Computed values

Q: What does r2SCAN ΔSCF on r2SCAN+rVV10 geometries give for a Cl atom (bonded to Si, and to Zn of the surface) of intact adsorbed Si2Cl6 on bare, unpassivated amorphous InGaZnO₄ (adsorbed at an areal density of 0.86/nm²) (remark: its lab check passed, but had no case like this; one small patch, and a learned potential made the glass; at best metastable, as a reacted form is lower)?
A: The Cl 2p3/2 XPS peak position on a binding-energy scale zeroed at the adsorbate-free surface's vacuum level and calibrated with one measured line is 205.86 eV.

Task: estimate the r2SCAN+rVV10 result for an isolated slab with 8 metal-atom layers built from bulk ferroelectric Pca21 HfO₂ in the (011) orientation (polarization along c, per 37 Å² cell: 3 H₂O on each side, 1 H⁺ removed from the positive side and added to the negative side) (remark: not checked against measurements).
Answer: mean cation–O bond length for 3-coordinate O on the negatively polarized surface 2.10 Å, average Bader charge of O bonded to 3 cations at the negative polar face -1.31 e, d_avg(OH–cation) for 1-coordinate OH at the negative polar surface 2.07 Å, average Bader charge q_B of OH attached to 1 cation on the negatively polarised face -0.67 e, avg. OH–cation bond length (CN 2, negative polar face) 2.20 Å and average Bader charge of OH coordinated to 2 cations on the negatively polarized surface -0.71 e

Task: estimate the HSE06-D3(BJ)//r2SCAN+rVV10 with a ωB97M-V cluster correction result for the etch step (*Ge)(*GeH)2GeF + HF(g) → (*Ge)(*GeH)GeF2 + *GeH2 (HF breaking the Ge-Ge chain bond) on Ge(110) with a monolayer of H (one on each outermost Ge atom) (1.36 nm² slab model) (remark: r2SCAN+rVV10 missed its lab check on barriers).
Answer: activation barrier relative to the adsorbed reactants 2.27 eV, relative TS energy (separated reactants = 0) 1.86 eV and E_a,rev 1.46 eV

Task: estimate the r2SCAN+rVV10+SOC result for freestanding monolayer h-BN with B substituted at the N site (remark: such values missed their lab check).
Answer: ε(0/1+) − E_v -0.44 eV, charge-state transition energy E(+1/0) on the absolute vacuum scale -6.48 eV, ε(1-/0) − E_v 3.11 eV and charge-state transition energy E(0/-1) on the absolute vacuum scale -2.93 eV

Q: What does r2SCAN with HSE06 band edges give for Ir on Si's site in diamond cubic Si (Fd-3m) (remark: unreliable, as a larger cell changes the relaxation energy greatly)?
A: The average vibrational quantum for hole capture by a center of charge 0 is 35 meV.

Q: What does optB88-vdW//rev-vdW-DF2 give for the surface reaction H₂O(ads) + O(ads) → 2 OH(ads) on Mo(110) (remark: the same calculation in rev-vdW-DF2 missed its lab check; a lower minimum lies just before the saddle)?
A: The transition-state energy relative to the separately adsorbed reactants is 0.25 eV.

Q: What does r2SCAN+rVV10 give for an antiparallel bilayer of SnSe2 on GaSe with its upper layer shifted 5/12 of the cell's long diagonal from AbbA AcB stacking (sites lettered from the bottom, anions in capitals, strained to a common lattice, AbbA BaC is at 1/3) (remark: not checked against measurements)?
A: The energy with respect to the AbbA BaC stacking configuration is 8.10 meV per unit cell, the d_int (distance between the layers' facing atomic planes) is 3.306 Å and the dipole potential step (upper vacuum relative to lower vacuum) is -54.2 mV.

Task: estimate the hybrid DFT (HSE06) result for interstitial Ag in 4H-SiC (P63mc) (net spin 1 μB at charge 0 and 0 μB at charge -1, in a metastable form at charge -1) (remark: one charge is never the lowest (negative U); such values missed their lab check).
Answer: E_rel (q = 0, from the q = -1 geometry) 0.48 eV, electron–phonon coupling strength (Huang–Rhys factor) in charge state 0, from the geometry of charge state -1 11, effective phonon energy at charge 0, 0/-1 configuration coordinate 37 meV, E_rel (q = -1, from the q = 0 geometry) 0.44 eV, electron–phonon coupling strength (Huang–Rhys factor) in charge state -1, from the geometry of charge state 0 9.9 and effective phonon energy at charge -1, 0/-1 configuration coordinate 38 meV

Q: What does r2SCAN ΔSCF on r2SCAN+rVV10 geometries give for a C atom (in C12H31MoN4; bonded to 3 H and N; one of 4 alike) of reacted Mo(NtBu)2(NMe2)2 (turned into C12H31MoN4 (with H from the slab, on O)) on amorphous SiO2 with 4.1 OH per nm² (coverage 0.34 per nm²) (remark: its lab check passed, but had no case like this; one small patch, and a learned potential made the glass; the surface is metastable, as it has a lower form; other products may be lower)?
A: The C 1s XPS peak position on a binding-energy scale zeroed at the adsorbate-free surface's vacuum level and calibrated with one measured line is 290.72 eV.

Task: estimate the HISS result for the N_O defect in a-In-Zn-O (In/Zn = 1/5) (threefold O site in the pristine host, with Zn at 1.94 Å and In at 2.09 and 2.25 Å) (remark: a learned potential made the glass; not checked against measurements, and a related check on crystals missed; a single hole may be bound too weakly; one site in one model; may include the glass's own relaxation).
Answer: E_c − ε(0/1+) 0.19 eV, E_c − ε(1-/0) 1.09 eV, ε(0/1+) − E_v 2.84 eV and ε(1-/0) − E_v 1.94 eV

Task: estimate the RPBE//rev-vdW-DF2 result for CH₂NH₂* → CH₂NH* + H* on Ru(101̄1) (remark: not checked against measurements).
Answer: energy of reaction with all species adsorbed separately -0.44 eV

Task: estimate the RPBE//r2SCAN+rVV10 result for an inhibitor layer of trimethoxy(phenyl)silane (bound by SiPh(OMe)3 → SiC9H13O3* + ½ H2) on bare Cu(111) (1.48 nm² cell) (remark: r2SCAN+rVV10 missed its lab check on layers' densities and losses; the full layer is unfavourable at 200 °C and 100 Pa; this layer may not form).
Answer: saturation uptake per unit area, until sites run out or further molecules gain over 0.5 eV less than the first 2.7 molecules per nm²

Task: estimate the a mean-field microkinetic model on RPBE//rev-vdW-DF2 (worse than guessing on published processes) result for thermal ALD of CoSi2 on Si-terminated CoSi2(111) from Co(iPr-dad)2, then SiH4, then H2 (doses: 10 Pa for 2 s then 100 Pa for 10 s then 100 Pa for 10 s, with 5 s purges, iPr-dad: 1,4-diisopropyl-1,4-diazabutadiene) (remark: this model missed its lab check; growth from the precursor alone may be false; the model has no sink for the precursor's carbon, so any that stays limits growth; no growth of CoSi2; that may be false, as this functional puts deposition too far uphill).
Answer: net Co loading per cycle at T = 200 °C 0.00 atoms/nm², net Si loading per cycle at T = 200 °C 0.00 atoms/nm², net Co loading per cycle at T = 300 °C 0.00 atoms/nm², net Si loading per cycle at T = 300 °C 0.00 atoms/nm², net Co loading per cycle at T = 400 °C 0.00 atoms/nm² and net Si loading per cycle at T = 400 °C 0.00 atoms/nm²